First-principles data

We ran PBE0-D3(BJ) on the gas-phase reaction Ca(dmp)2 → Ca(dmp) + dmp (dmp: 3-dimethylaminopropyl) and found that its Ca-C distance to the leaving ligand in the reactant is 2.462 Å, its Ca-N distance to the leaving ligand in the reactant is 2.492 Å, its total Wiberg-Mayer bond order to the leaving ligand is 0.44, its Bader charge on the leaving ligand in the reactant is -0.77 e and its electronic dissociation energy to unrelaxed fragments is 325 kJ/mol.